DFT results

Within r2SCAN on HSE06 geometries, an Ag dopant on a Sn site in rutile SnO₂ (No. 136) (charge 0, spin 1/2, about C2h symmetry, nucleus: Ag with 6 O at 2.02 to 2.17 Å, part of the defect and with the most spin) (remark: transition-metal guests' couplings missed their lab check; the orbital term is left out, and may be large) is found to have a b(¹⁰⁷Ag) (A∥ = a + 2b) of -22.6 MHz.